DFT results

According to r²SCAN+rVV10//rev-vdW-DF2, SiCl3CH2CHCH2* → CH2CHCH2* + SiCl3* on Co/Si-terminated CoSi2(110) (remark: not checked against measurements) has a reaction energy for separately adsorbed reactants and products of -0.46 eV. At the optB88-vdW//rev-vdW-DF2 level, the reaction MoCp(CO)(NO)* → MoCp(CO)* + NO* on Mo(321) (remark: this method puts whole depositions too far uphill) shows a reaction energy for separately adsorbed reactants and products of -0.28 eV. At the RPBE//rev-vdW-DF2 level, the reaction cyclo[C(CH2CH3)(SiH)CHCHCHCH]* → (EtCp)* + SiH* on Ni/Si-terminated NiSi(010) (axes b < a < c) (remark: not checked against measurements) shows a reaction energy for separately adsorbed reactants and products of -0.41 eV. According to RPBE//rev-vdW-DF2, the reaction AlH2(Cp)* → AlH2* + (Cp)* on Al/Rh-terminated RhAl(110) (remark: this method puts whole depositions too far uphill) has a reaction energy for separately adsorbed reactants and products of -0.03 eV. At the rev-vdW-DF2//r²SCAN+rVV10 level, the etch step (*Si)Ge(OH)3 → *Si(OH) + Ge(OH)2(g) (Ge(OH)2 leaving) on Si(111) covered by 1 ML H (one per top Si atom) (1.15 nm² surface cell) (remark: not checked against measurements) shows a ΔE_rxn (to adsorbed products) of -0.18 eV. According to r²SCAN+rVV10, the reaction Mo(cht)(CO)3 → C10H7MoO3* + H* (by C-H scission; Mo(cht)(CO)3 = tricarbonyl(cycloheptatriene)molybdenum) on bare Cu(111) slab (0.88 nm² supercell) (remark: not checked against measurements) has an adsorbed-product state energy with respect to the isolated reactants of -1.43 eV. According to rev-vdW-DF2, scission of CO2* into CO* and O* on the (100) face of the δ phase of Ni2Si terminated by Ni (axes b < a < c) (remark: not checked against measurements) has a reaction energy for separately adsorbed reactants and products of -0.92 eV. At the optB88-vdW//rev-vdW-DF2 level, the reaction NO* → N* + O* on Al/Sc-terminated Al3Sc(111) (remark: not checked against measurements) shows a reaction energy for separately adsorbed reactants and products of -3.72 eV.